DFT results

Compound & Symmetry & System & Method & DOS near E_F (about ±0.2 eV) [states/eV per atom] & Spin polarisation in the vicinity of the Fermi level [%] & Largest on-site spin moment [μB] \\
\hline
Fe₂CuScS₄ & P4/mmm & lattice fixed to that of ScCuMn₂S₄ & PBE & 0.609 & 9.66 & 2.021 \\